Simulation summary

r2SCAN meta-GGA run on LiCa₄B₃N₆ (Im3̄m) finished: net moment = 0.00 μB/atom